DFT results

Zn2CaP2 in P-3m1 / r²SCAN+D4 / formation energy -0.84 eV/atom
kamiokite (Mo3Fe2O8) / LAK / formation energy -1.98 eV/atom